compound & symmetry & method & result \\
\hline
Zr3SiC & Pm-3m & HSE06 & density of states within about 0.2 eV of the Fermi level 0.671 states/eV per atom; shear modulus (Hill average) 29.85 GPa; Young's modulus (Hill average) 84.09 GPa; elastic constant C11 211.8 GPa; elastic constant C12 124.1 GPa; elastic constant C44 22.97 GPa \\
InKGe & P-6m2 & PBEsol+D3(BJ) & density of states within about 0.2 eV of the Fermi level 0.134 states/eV per atom \\
SrTl2Sb2 & R-3m & OFR2 & density of states within about 0.2 eV of the Fermi level 0.145 states/eV per atom \\
Sn2SiGe3 & Imm2 & PBEsol & density of states within about 0.2 eV of the Fermi level 0.083 states/eV per atom \\
AgCa3 & Pm-3m & r2SCAN & density of states within about 0.2 eV of the Fermi level 0.881 states/eV per atom; mean Fermi velocity 3.378 10⁵ m/s \\
Al6AgSr & P4/mmm & r2SCAN+SOC & density of states within about 0.2 eV of the Fermi level 0.281 states/eV per atom \\
MoCrTa4Ti4 & P-1 & r2SCAN+SOC & density of states within about 0.2 eV of the Fermi level 1.155 states/eV per atom \\
Ga5PSb4 & R3m & LDA & density of states within about 0.2 eV of the Fermi level 0.036 states/eV per atom \\